crystal; symmetry; theory; remark; result
triclinic Te7O12F4; P1; hybrid DFT (HSE06); -; "calculated least direct gap 4.41 eV; calculated band gap with spin-orbit coupling 4.21 eV"
monoclinic SmO(OH); P2_1; hybrid DFT (HSE06); 4f levels left out; calculated least direct gap 5.59 eV
tetragonal Cs4Pb4Cl3F9; P4mm; hybrid DFT (HSE06); -; calculated least direct gap 4.36 eV
cubic K3OBr; Pm-3m; hybrid DFT (HSE06); -; calculated least direct gap 2.16 eV
orthorhombic SrZn4O5; Amm2; hybrid DFT (HSE06); -; "calculated least direct gap 3.04 eV; density 5.57 g/cm³; energy above competing phases 28 meV/atom"
cubic CsMg2InF6; Fm-3m; hybrid DFT (HSE06); -; calculated least direct gap 5.32 eV
vacancy-ordered double perovskite Rb2SnBr6; -; hybrid DFT (HSE06); -; calculated least direct gap 2.23 eV
Na3Cu3N2; R32; DFT (r2SCAN); -; calculated least direct gap 1.21 eV
monoclinic LaBiO4; C2/c; hybrid DFT (HSE06); -; calculated least direct gap 2.62 eV
monoclinic AgS2; Cc; DFT (r2SCAN); -; calculated least direct gap 1.85 eV
orthorhombic Hg3Ga2S2Br4; Pnnm; hybrid DFT (HSE06); -; calculated least direct gap 2.94 eV
orthorhombic KSCN; Pmn2_1; hybrid DFT (HSE06); -; calculated least direct gap 5.50 eV